Simulation summary

- α-cristobalite SiO2(101) with a single-silanol surface concentration of 4.9 × 10¹⁴ cm⁻², reaction Ta-O-H* + SiH(NMe2)3 → Ta-O-SiH(NMe2)2* + HNMe2 (next cycle's ligand exchange; following O-H* + TaCl5 → O-TaCl4* + HCl and then O-TaCl4* + H2O → O-TaCl3(OH)* + HCl and then O-TaCl3(OH)* + H2O → O-TaCl2(OH)2* + HCl and then O-TaCl2(OH)2* + H2O → O-TaCl(OH)3* + HCl and then O-TaCl(OH)3* + H2O → O-Ta(OH)4* + HCl; the grafted Ta is bonded to one O and one OH of the surface), 1.63 nm² cell: r2SCAN+rVV10 μ_after − μ_before for the surface in this step (per cell, outward component, without any gaseous product) 0.10 e Å
- Cl/Si0.5Ge0.5(100)-(2×1) at a coverage of one Cl on each dimer atom, etch step (*Ge)2GeCl2 → the surface without it + GeCl2(g) (GeCl2 leaving; once the site has reacted with 1 HCl), at the Ge that starts bonded to Cl at 2.17, Cl at 2.18, Ge at 2.45 and Ge at 2.46 Å, whose 2.45 Å bond breaks, whose 2.46 Å bond breaks, 1.22 nm² cell: r2SCAN+rVV10 (remark: includes the strain of a crowded layer; one random arrangement of the alloy) Δμ⊥ per cell (outward positive, post-step minus pre-step surface, any gas product gone) 0.08 e Å
- (0001)-oriented β-Si3N4 capped with F and NH at respective areal densities of 6.0 and 6.0 per nm², etch step (*N)2(*NH)SiF + HCl(g) → (*N)(*NH)SiClF + *NH (HCl breaking the Si-N back bond (to *N)), 1.50 nm² cell: r2SCAN+rVV10 Δμz per cell (surface with adsorbed products − initial surface, z pointing out of the surface) -0.07 e Å
- hydroxylated MgO(111), with 13.1 bridging OH per nm², reaction O-H* + O-Mg(EtCp)* → (O)2Mg* + EtCpH (later ligand exchange; following O-H* + Mg(EtCp)2 → O-Mg(EtCp)* + EtCpH; the grafted Mg is bonded to one O and two OH of the surface), 0.91 nm² cell: r2SCAN+rVV10 μ_after − μ_before for the surface in this step (per cell, outward component, without any gaseous product) 0.82 e Å
- bare amorphous InGaZnO4, reaction N2H4 → NHNH2* + H* (dissociative adsorption), 1.16 nm² cell: r2SCAN+rVV10 (remark: one patch of a glass that a learned potential made) dipole change Δp along the outward normal, adsorbed products vs. surface before the step 0.80 e Å
- clean (11-20) AlN, reaction AsH3(g) → AsH2* + H* (dissociative adsorption; AsH2 goes to the Al atom and H to the N atom) at two bonded surface atoms (bare Al and bare N), 1.07 nm² cell: r2SCAN+rVV10 Δμz per cell at the TS relative to the surface before reaction (z along the outward normal) -0.11 e Å, dipole change Δp along the outward normal, adsorbed products vs. surface before the step -0.33 e Å
- hydroxylated α-Al2O3(0001) with 15.3 bridging OH per nm², reaction O-TiCl3* + H2O → O-TiCl2(OH)* + HCl (co-reactant's ligand exchange; following O-H* + TiCl4 → O-TiCl3* + HCl; the grafted Ti is bonded to one O and two OH of the surface), 1.37 nm² cell: r2SCAN+rVV10 μ_after − μ_before for the surface in this step (per cell, outward component, without any gaseous product) 0.29 e Å
- Ge(110):H (1 H per top Ge), etch step (*Ge)(*GeH)2Ge(OH) + HF(g) → (*Ge)(*GeH)GeF(OH) + *GeH2 (HF breaking the Ge-Ge chain bond), 1.36 nm² cell: r2SCAN+rVV10 transition-state shift in the cell's outward dipole moment, referenced to the surface before the step -0.04 e Å, Hirshfeld charge on the reacting F atom at the transition state -0.24 e, Hirshfeld charge on the reacting H atom at the transition state 0.01 e, Δμz per cell (surface with adsorbed products − initial surface, z pointing out of the surface) 0.03 e Å
- bare GaAs(110), etch step *GaBr + Br2(g) → *GaBr-Br + Br (on 1 As), where Br is shared with Ga (Br2 splitting its Br-Br bond; once the site has reacted with 1 Br2), 1.35 nm² cell: r2SCAN+rVV10 (remark: the molecule first splits at other atoms; the saddle covers only a later part of the step) transition-state shift in the cell's outward dipole moment, referenced to the surface before the step -0.02 e Å
- GaN(10-10), with one NH2 on each top Ga and one H on each top N, etch step *Ga + *NH2 + HF(g) → *Ga-F + NH3(g) (HF turning NH2 into NH3; once the site has reacted with 1 HF), 0.99 nm² cell: r2SCAN+rVV10 (remark: the saddle covers only a later part of the step; the saddle may be that of another motion) transition-state shift in the cell's outward dipole moment, referenced to the surface before the step -0.47 e Å
- Si(100)-(2×1), with one Cl on each dimer atom, etch step (*Si)2(*SiCl)CCl + Cl2(g) → (*Si)2CCl2 + *SiCl2 (Cl2 breaking the C-Si dimer bond; C in place of the reacting Si atom), 1.18 nm² cell: r2SCAN+rVV10 Δμ⊥ per cell (outward positive, post-step minus pre-step surface, any gas product gone) 0.02 e Å
- H-covered GaP(001)-2×2, reaction Zn(C2H5)2(g) + H* → ZnC2H5* + C2H6(g) (exchange with a surface group; the molecule's C atom bonds to the surface group's H atom, and the rest of the molecule stays on the surface) at a surface P atom, one H on each dimer, 1.18 nm² cell: r2SCAN+rVV10 Δμz per cell at the TS relative to the surface before reaction (z along the outward normal) 0.02 e Å, Hirshfeld charge on the reacting P atom in the transition state -0.06 e, Hirshfeld charge on the reacting H atom in the transition state 0.00 e, Hirshfeld charge on the reacting Zn atom in the transition state 0.34 e, Hirshfeld charge on the reacting C atom in the transition state -0.15 e, μ_after − μ_before for the surface in this step (per cell, outward component, without any gaseous product) 0.14 e Å
- bare (-111) surface of monoclinic HfO2, reaction SiH3(NSi2H6) → SiH3* + NSi2H6* (dissociative adsorption), 1.31 nm² cell: r2SCAN+rVV10 dipole change Δp along the outward normal, adsorbed products vs. surface before the step -0.15 e Å
- clean (110) InP, reaction PH2C(CH3)3(g) → PHC(CH3)3* + H* (dissociative adsorption; PHC(CH3)3 goes to the In atom and H to the P atom) at two top atoms that face each other across a trough (bare In and bare P), 1.47 nm² cell: r2SCAN+rVV10 Δμz per cell at the TS relative to the surface before reaction (z along the outward normal) 0.35 e Å, dipole change Δp along the outward normal, adsorbed products vs. surface before the step 0.16 e Å